{"compound": "decomposition of adsorbed MoO(C₂H₅)Cl₃ to adsorbed MoOCl₃ and adsorbed C₂H₅ on the Mo(110) surface", "method": "harmonic transition-state theory on r²SCAN+rVV10//rev-vdW-DF2", "remark": "the same calculation in rev-vdW-DF2 missed its lab check on barriers; only an estimate, as no saddle converged", "log10 of the forward rate constant in s⁻¹ (200 °C)": 10.4, "log10 of the forward rate constant in s⁻¹ (300 °C)": 10.8, "log10 of the forward rate constant in s⁻¹ (400 °C)": 11.1, "log10 of the backward rate constant in s⁻¹ (300 °C, per site at unit coverages)": -1.0}
{"compound": "elementary step Ni(CH₂CHCH₂)* → Ni* + CH₂CHCH₂* on the Si-terminated NiSi₂(111) slab", "method": "harmonic transition-state theory on r²SCAN+rVV10//rev-vdW-DF2", "remark": "the same calculation in rev-vdW-DF2 missed its lab check on barriers; the saddle is mainly another motion than the bond's breaking", "log10 of the forward rate constant in s⁻¹ (200 °C)": 2.3, "log10 of the forward rate constant in s⁻¹ (300 °C)": 4.1, "log10 of the forward rate constant in s⁻¹ (400 °C)": 5.4, "log10 of the backward rate constant in s⁻¹ (300 °C, per site at unit coverages)": 7.7}
{"compound": "reaction CH₃C* + O* → CH₂C* + OH* on the Ru(0001) surface", "method": "harmonic transition-state theory on optB88-vdW//rev-vdW-DF2", "remark": "the same calculation in rev-vdW-DF2 missed its lab check on barriers", "log10 of the forward rate constant in s⁻¹ (200 °C, per site at unit coverages)": -4.2, "log10 of the forward rate constant in s⁻¹ (300 °C, per site at unit coverages)": -1.3, "log10 of the forward rate constant in s⁻¹ (400 °C, per site at unit coverages)": 0.7, "log10 of the backward rate constant in s⁻¹ (300 °C, per site at unit coverages)": 4.9}
{"compound": "reaction Ti(CH3CH(CH3)O)2N* + H* → Ti(CH3CH(CH3)O)N* + CH3CH(CH3)OH* on N/Ti-terminated TiN(100)", "method": "harmonic transition-state theory on rev-vdW-DF2", "remark": "this method missed its lab check on barriers; the saddle is only one stage's, and another may be higher; DFT didn't follow the whole path", "log10 of the forward rate constant in s⁻¹ (200 °C, per site at unit coverages)": -8.3, "log10 of the forward rate constant in s⁻¹ (300 °C, per site at unit coverages)": -4.6, "log10 of the forward rate constant in s⁻¹ (400 °C, per site at unit coverages)": -2.0}
{"compound": "*SiH₂I → *SiH₂ + *I on Mo₃Si(110) (Si-terminated)", "method": "harmonic transition-state theory on RPBE//rev-vdW-DF2", "log10 of the forward rate constant in s⁻¹ (200 °C)": 10.4, "log10 of the forward rate constant in s⁻¹ (300 °C)": 10.8, "log10 of the forward rate constant in s⁻¹ (400 °C)": 11.1, "log10 of the backward rate constant in s⁻¹ (300 °C, per site at unit coverages)": 7.6}
{"compound": "surface decomposition of SiCl₂CH₃* to SiClCH₃* + Cl* on the Si termination of tetragonal-phase WSi₂(112)", "method": "harmonic transition-state theory on RPBE//rev-vdW-DF2", "remark": "no saddle, as the path falls straight to the products", "log10 of the forward rate constant in s⁻¹ (200 °C)": 5.8, "log10 of the forward rate constant in s⁻¹ (300 °C)": 6.9, "log10 of the forward rate constant in s⁻¹ (400 °C)": 7.7, "log10 of the backward rate constant in s⁻¹ (300 °C, per site at unit coverages)": 5.6}
{"compound": "the reaction Al(C2H5)(hfac)* → Al(hfac)* + C2H5* on Al-terminated θ-CuAl2(001)", "system": "hfac: hexafluoroacetylacetonate", "method": "harmonic transition-state theory on rev-vdW-DF2", "remark": "this method missed its lab check on barriers", "log10 of the forward rate constant in s⁻¹ (200 °C)": 0.7, "log10 of the forward rate constant in s⁻¹ (300 °C)": 2.8, "log10 of the forward rate constant in s⁻¹ (400 °C)": 4.3, "log10 of the backward rate constant in s⁻¹ (300 °C, per site at unit coverages)": 9.6}
{"compound": "conversion of acac* and O* into CH₃C(O)CHC(CH₂)O* and OH* over Ni(111)", "system": "acac: acetylacetonate", "method": "harmonic transition-state theory on RPBE//rev-vdW-DF2", "remark": "no saddle was found on the path", "log10 of the forward rate constant in s⁻¹ (200 °C, per site at unit coverages)": 3.9, "log10 of the forward rate constant in s⁻¹ (300 °C, per site at unit coverages)": 5.6, "log10 of the forward rate constant in s⁻¹ (400 °C, per site at unit coverages)": 6.8, "log10 of the backward rate constant in s⁻¹ (300 °C, per site at unit coverages)": 7.0}
{"compound": "reaction AlH2(acac)* → AlH(acac)* + H* on Al-terminated RuAl(100)", "system": "acac: acetylacetonate", "method": "harmonic transition-state theory on RPBE//rev-vdW-DF2", "log10 of the forward rate constant in s⁻¹ (200 °C)": 7.4, "log10 of the forward rate constant in s⁻¹ (300 °C)": 8.5, "log10 of the forward rate constant in s⁻¹ (400 °C)": 9.3, "log10 of the backward rate constant in s⁻¹ (300 °C, per site at unit coverages)": 9.8, "log10 of the reaction probability per collision from the gas (300 °C)": -0.2}
{"compound": "surface reaction Al(CH₃CH(CH₂)CH₃)(CH₂CHCH₂)(ads) → Al(CH₂CHCH₂)(ads) + CH₃CH(CH₂)CH₃(ads) on RhAl(110), Al/Rh-terminated", "method": "harmonic transition-state theory on r²SCAN+rVV10//rev-vdW-DF2", "remark": "the same calculation in rev-vdW-DF2 missed its lab check on barriers", "log10 of the forward rate constant in s⁻¹ (200 °C)": 4.4, "log10 of the forward rate constant in s⁻¹ (300 °C)": 5.9, "log10 of the forward rate constant in s⁻¹ (400 °C)": 6.9, "log10 of the backward rate constant in s⁻¹ (300 °C, per site at unit coverages)": 9.2}
{"compound": "cleavage of a bond to Cl in SiCl₃N(C(CH₃)(NCH₃))(CH₃)* forming SiCl₂N(C(CH₃)(NCH₃))(CH₃)* and Cl* on CsCl-type RuSi(110) terminated by a mixed Ru/Si layer", "method": "harmonic transition-state theory on RPBE//rev-vdW-DF2", "remark": "an adsorbed state has a lower form, perhaps behind a barrier; a lower, chelated state may have been missed; the reactant is unbound in this method, so this means little", "log10 of the forward rate constant in s⁻¹ (200 °C)": -2.0, "log10 of the forward rate constant in s⁻¹ (300 °C)": 0.4, "log10 of the forward rate constant in s⁻¹ (400 °C)": 2.2}
{"compound": "elementary step SiClCH₃* → CH₃* + SiCl* over the Si termination of C49-TiSi₂(021) indexed with a < c < b", "method": "harmonic transition-state theory on RPBE//rev-vdW-DF2", "log10 of the forward rate constant in s⁻¹ (200 °C)": -0.7, "log10 of the forward rate constant in s⁻¹ (300 °C)": 1.6, "log10 of the forward rate constant in s⁻¹ (400 °C)": 3.2, "log10 of the backward rate constant in s⁻¹ (300 °C, per site at unit coverages)": -1.1}